DFT results

We ran DFT (r2SCAN) on ThOs₂Si₂ (I4/mmm) and found that its superconducting transition temperature for μ* = 0.10 is 0.23 K and its superconducting transition temperature for μ* = 0.16 is 0.00 K.
We ran HSE06 + spin-orbit coupling on electron transport in TlAsF₆ (R-3) and found that its thermopower at 600 K for a doping level of 1e+18 cm⁻³ is -662 uV/K, its thermopower at 600 K for a doping level of 1e+19 cm⁻³ is -464 uV/K, its thermopower at 600 K for a doping level of 1e+20 cm⁻³ is -270 uV/K and its thermopower at 600 K for a doping level of 1e+21 cm⁻³ is -105 uV/K.
When K₂Sn₂O₃ (I2₁3) (calculated at 300 K) is calculated with DFT (r2SCAN), the κL is 1.2 W/(m K), the κ_lat without phonon-isotope scattering is 1.2 W/(m K), the phonon thermal conductivity for a grain size of 100 nm is 0.96 W/(m K), the thermal diffusivity of the lattice is 0.70 mm²/s, the heat capacity at constant volume (Cv) is 1.76 MJ/(m³ K) and the heat-capacity-weighted anharmonic linewidth-to-frequency ratio in percent is 5.1.
We ran r²SCAN+rVV10 on BeSiSb₂ (I-42d) (calculated at 600 K) and found that its κL,a is 33 W/(m K), its lattice contribution to the b-axis thermal conductivity is 33 W/(m K) and its lattice thermal conductivity along the c axis is 31 W/(m K).